We ran PET-OMat-S (machine-learned potential) on InGaNBi [Pmn2$_{1}$, #31] and found that its formation energy is 0.18 eV per atom.
When Pt3Pd3Ge2Si [Amm2] is calculated with MACE-MPA-0 (machine-learned potential), the formation energy is -0.54 eV per atom.
When CuGaSnSe$_{4}$ [I$\bar{4}$, #82] is calculated with PET-OMat-S (machine-learned potential), the lowest optical phonon at the zone centre (negative if imaginary) is 63.95 cm⁻¹, the mean lattice thermal conductivity at 300 K is 4.374 W/(m K), the lattice thermal conductivity across the c axis at 300 K is 3.946 W/(m K), the lattice thermal conductivity along the c axis at 300 K is 5.231 W/(m K) and the mean lattice thermal conductivity at 300 K with a single isotope of each element is 4.449 W/(m K).
We ran DFT-HSE06 on K$_{2}$Li$_{2}$PtO$_{4}$ [C2/m, #12] (+0.5% uniaxial strain along [001]) and found that its computed band gap is 3.15 eV.
When Sn$_{2}$GeSi [Pmm2, #25] is calculated with r²SCAN-L, the density of states within about 0.2 eV of the Fermi level is 0.044 states/eV per atom.
We ran DFT-r2SCAN on BaSrAu$_{2}$P$_{2}$ [P$\bar{3}$m1, #164] and found that its formation energy is -1.05 eV per atom.
We ran PET-MAD-S 1.6 (machine-learned potential) on InGa$_{4}$AlN$_{6}$ [P3m1, #156] and found that its bulk modulus is 183 GPa.
When B$_{7}$NP$_{6}$ [R3, #146] is calculated with DFT-r2SCAN, the density is 3.043 g/cm³, the mean distance to the nearest neighbour is 1.828 Å, the lattice constant a is 8.254 Å, the lattice constant c is 7.645 Å and the mean distance from the P site to its 4 nearest neighbours is 1.961 Å.
We ran DFT-r2SCAN on RhAl [R-3m] and found that its bulk modulus is 217 GPa.
We ran DFT-r2SCAN on RbBaBi [P4/nmm, #129] and found that its formation energy is -0.88 eV per atom.
When BaInO6I [P312] is calculated with DFT-HSE06, the volume is 16.1 Å³ per atom.
We ran DFT-r2SCAN on zircon-type HfSiO$_{4}$ (+3% biaxial strain in the (001) plane, other dimensions held) and found that its energy relative to the unstrained cell is 27.76 meV/atom and its mean in-plane stress, positive in tension is 12.52 GPa.
When SrCaNI [P$\bar{3}$m1, #164] (-0.5% biaxial strain in the (0001) plane) is calculated with r²SCAN+SOC, the computed band gap is 2.43 eV.
We ran DFT-r2SCAN on Cd$_{3}$Zr [P4/mmm, #123] and found that its resistivity times mean free path, ρλ (in the basal plane) is 10.91 10⁻¹⁶ Ω m².
We ran DFT-r2SCAN on Hg2Sb4SiSn [I-4, #82] and found that its volume is 32.6 Å³ per atom.
When GaPOS$_{3}$ [P1, #1] is calculated with DFT-r2SCAN, the formation energy is -0.94 eV per atom.
We ran HSE12s on MAX-phase Hf$_{2}$SnN and found that its density of states within about 0.2 eV of the Fermi level is 0.332 states/eV per atom.
We ran DFT-r2SCAN on Nb$_{5}$Fe [P4/mmm, #123] (+1.6% biaxial strain in the (001) plane) and found that its net magnetic moment is 0.13 μB per atom.
When Cd4MnSeTe4 [R3m] is calculated with PET-OMat-S (machine-learned potential) (remark: not the ground state), the shear modulus (Hill average) is 13.43 GPa, the Young's modulus (Hill average) is 35.93 GPa, the elastic constant C11 is 59.03 GPa, the elastic constant C12 is 28.54 GPa, the elastic constant C13 is 23.96 GPa and the elastic constant C33 is 62.28 GPa.
We ran HSE03 on Ca$_{2}$Mg$_{3}$Ga [R$\bar{3}$m, #166] and found that its volume is 26.2 Å³ per atom.
When Lu$_{2}$OSeF$_{2}$ [R$\bar{3}$m, #166] is calculated with DFT-r2SCAN, the lattice constant a is 3.832 Å, the lattice constant c is 41.75 Å, the density is 9.063 g/cm³ and the mean distance to the nearest neighbour is 2.333 Å.
We ran DFT-HSE06 on Sc$_{2}$InYN$_{4}$ [R$\bar{3}$m, #166] and found that its computed smallest direct gap is 2.683 eV.
We ran DFT-PBEsol on Ag$_{2}$Mg$_{2}$In$_{2}$TeSe$_{5}$ [P1, #1] and found that its lowest optical phonon at the zone centre (negative if imaginary) is 28.85 cm⁻¹.
We ran DFT-PBEsol on BaSrFeTaO$_{6}$ [F$\bar{4}$3m, #216] (remark: not the ground state) and found that its shear modulus (Hill average) is 77.30 GPa, its Young's modulus (Hill average) is 199.5 GPa, its highest zone-centre vibration of the computed cell is 802.7 cm⁻¹, its largest spin moment on one atom is 3.884 μB, its energy of mixing from Ba2FeTaO6 and Sr2FeTaO6 in the Fm-3m structure is 4.957 meV/atom and its Poisson's ratio (Hill average) is 0.291.